DFT results

| Formula | Space group | Method | Result |
|---|---|---|---|
| MgZnSeS | P3m1 | HSE06 hybrid DFT | calculated smallest direct gap 3.09 eV; calculated band gap including spin-orbit coupling 2.96 eV |
| CuInSiS<sub>4</sub> | I-4 | HSE06 hybrid DFT | calculated smallest direct gap 2.88 eV; calculated band gap including spin-orbit coupling 2.75 eV; calculated density 3.58 g/cm³; energy above the convex hull of competing phases 5 meV atom⁻¹ |